r2SCAN predicts that Pt6CoMn (C2/m) has a DOS at EF with SOC of 0.90 per eV per atom and a cohesive energy Ec including the spin-orbit interaction of 5.09 eV atom⁻¹.
r2SCAN gives ordered Sr0.5Ca0.5Pt4B (P6/mmm) a DOS at EF with SOC of 0.44 per eV per atom.
r2SCAN+rVV10 gives AgSn5Te6 (C2/m) a DOS at EF with SOC of 0.41 per eV per atom.
r2SCAN predicts that Y2RhIr4B4 (Fmmm) has a DOS at EF with SOC of 0.31 per eV per atom and a cohesive energy Ec including the spin-orbit interaction of 6.60 eV atom⁻¹.
r2SCAN predicts that Al10Mn2U (Cmcm) has a DOS at EF with SOC of 0.50 per eV per atom.
r2SCAN gives AuPd2Mo (P4/mmm) a DOS at EF with SOC of 0.56 per eV per atom.
r2SCAN predicts that HfRuB4 (Cmmm) has a DOS at EF with SOC of 0.23 per eV per atom and a cohesive energy Ec including the spin-orbit interaction of 6.76 eV atom⁻¹.
r2SCAN predicts that SnCu3 (I4/mmm) has a DOS at EF with SOC of 0.22 per eV per atom.